PBEsol gives Ba2PbSnO6 (C2/m) an electron effective mass of 0.47 m_0.
LDA gives tetragonal magnesium mercury oxide (MgHg$_{4}$O$_{5}$) (I$\bar{4}$) a ΔH$_{f}$ of -0.81 eV per atom.
optB88-vdW gives SrRuIrS6 (P312) (remark: doubtful: it relaxed to a cell whose proportions differ from the given one's by over 8%) a computed bandgap of 0.00 eV.
r2SCAN gives tetragonal intermetallic VFePt$_{2}$ (P4/mmm) (remark: doubtful) a lowest zone-center optical phonon frequency (negative if imaginary) of 93.94 cm-1.